DFT results

HSE06 run on CoPb2 (space group C2/m) (remark: doubtful: it relaxed to a cell whose proportions differ from the given one's by over 8%) finished: heat of formation = 0.14 eV per atom
PBEsol run on In4AlP4As (space group R3m) finished: heat of formation = -0.25 eV per atom
r²SCAN+SOC run on Ag2TcFCl5 (space group I4mm) finished: heat of formation = -0.83 eV per atom
r2SCAN run on Cu2AlGaO4 (space group P-6m2) finished: heat of formation = -1.89 eV per atom
PBEsol run on AgAlGeO4 (space group I-4), I-4-type order, 33% pairs of dissimilar atoms finished: heat of formation = -1.79 eV per atom
PET-MAD-S 1.6 (machine-learned potential) run on Ta4Nb5 (space group P-3m1) finished: heat of formation = -0.01 eV per atom
HSE06 run on MnNi3Co (space group I4mm) (remark: doubtful: it includes the strain energy of another functional's geometry) finished: heat of formation = -0.10 eV per atom
PBEsol run on Ti4CoPd (space group P4/mmm) finished: heat of formation = -0.38 eV per atom
r²SCAN+D3(BJ)-ATM+SOC run on MgCdRh8Zn4Si2 (space group I4/mmm) finished: heat of formation = -0.60 eV per atom
optPBE-vdW run on Li3SbO4 (space group C2/m) finished: heat of formation = -2.02 eV per atom
HSE06 run on AgInSnTe4 (space group I-4) finished: heat of formation = -0.32 eV per atom
r2SCAN run on CaHfSe3 (space group Amm2) finished: heat of formation = -1.56 eV per atom
RPA@r²SCAN run on RhLi7 (space group Fm-3m) (remark: doubtful: it includes the strain energy of another functional's geometry) finished: heat of formation = 0.01 eV per atom
PET-OMat-S (machine-learned potential) run on Lu2S2Te (space group P-3m1) finished: heat of formation = -1.77 eV per atom
PET-OMat-S (machine-learned potential) run on Nb4Fe4Ru4Al3Ga (space group P-43m) finished: heat of formation = -0.43 eV per atom
BEEF-vdW run on Y2CoAuO6 (space group R-3) (remark: doubtful: it includes the strain energy of another functional's geometry) finished: heat of formation = -1.94 eV per atom
r2SCAN run on SnGe3Te4 (space group Pmmm) finished: heat of formation = -0.05 eV per atom
PET-OMAD-S (machine-learned potential) run on In7GaAs4Bi4 (space group Pm) finished: heat of formation = -0.03 eV per atom
r2SCAN run on Co3Pb2Al (space group I4/mmm) (remark: doubtful: it includes the strain energy of another functional's geometry) finished: heat of formation = 0.39 eV per atom
LAK run on Ca5Au4In (space group P4/mmm) (remark: doubtful: it includes the strain energy of another functional's geometry) finished: heat of formation = -0.76 eV per atom
PBEsol run on LiMgFeO3 (space group Imm2) (remark: doubtful: it relaxed to a cell whose proportions differ from the given one's by over 8%) finished: heat of formation = -2.00 eV per atom
MS-B86bl run on CoNi2Zn (space group P4/mmm) finished: heat of formation = -0.09 eV per atom
LDA run on CaZrSiGeO7 (space group P1) (remark: doubtful: it includes the strain energy of another functional's geometry) finished: heat of formation = -3.08 eV per atom
r²SCAN-L run on ZrTi2SnS8 (space group P3m1) (remark: doubtful: it includes the strain energy of another functional's geometry) finished: heat of formation = -1.28 eV per atom